AgNb$_{2}$ [#140], in the unit cell of Nb$_{2}$Pd
functional: HSE06 hybrid DFT
remark: doubtful: the average over energy may be far from the value at the Fermi level itself, and can even change the other way
density of states within about 0.2 eV of the Fermi energy: 0.832 states/eV per atom

diamond (carbon)
functional: HSE06 hybrid DFT
calculated band-gap energy: 5.30 eV
expt.: band gap 5.47 eV (diamond, 300 K)